C3H19NNa2O12P2 in #2 by r2SCAN+rVV10 => field gradient Vzz (N) 2.77 ×10²¹ V/m², field gradient's asymmetry (N) 0.27, quadrupole coupling size (N) 1.37 MHz, highest NQR line (N) 1.12 MHz
Li2SrGeTe4 in #121 by DFT (r2SCAN) => r2SCAN gap without the coupling 0.35 eV